[MACE-MPA-0+D3(BJ) (machine-learned potential)] GeSiS4 in I-4, +3.6% uniaxial strain along [110]: elastic strain energy = 2.475 meV per atom, uniaxial stress σ (positive in tension) = 0.939 GPa
[PBEsol] MnZnS₂ in Cm, +1% biaxial strain in the (010) plane: maximum atom-resolved spin moment = 4.008 μB, elastic strain energy = 1.268 meV per atom, ⟨σ∥⟩ (tension positive) = 1.150 GPa
[rVV10] InLiS in Pma2: E_form = -0.73 eV per atom
[MACE-MPA-0 (machine-learned potential)] Cu₃Co₃Ni₄ in P4mm: volume per atom = 11.3 A^3/atom
[GLLB-SC] BaSrMg₄P₄ in P3̄m1: calculated minimum vertical band gap = 2.989 eV
[HSE06] InGaSSe, 2D form, -1.5% biaxial strain in its plane: calculated bandgap = 2.39 eV
[PET-OMat-S (machine-learned potential)] Ba2ZnReO6 in Fm-3m: volume per atom = 13.8 A^3/atom
[r2SCAN] LiAu₂ in P3̄m1: density of states within about 0.2 eV of the Fermi energy = 0.244 states/eV per atom, Fermi velocity averaged over the Fermi surface = 12.67 10⁵ m/s
[PBEsol] TlInTe5 in I-4, I-4 order with 33% unlike pairs: volume per atom = 33.4 A^3/atom
[LDA] Ge₄SSe₃ in Pm, +2% uniaxial strain along [100], other dimensions held: calculated minimum vertical band gap = 0.993 eV
[mBJ] ZrO₂ in P4₂/nmc, -3% biaxial strain in the (100) plane (remark: doubtful): harmonic average of the effective mass of holes over crystal directions = 1.605 m_e
[LDA] Co₂TlS₂ in I4/mmm: calculated bandgap = 0.00 eV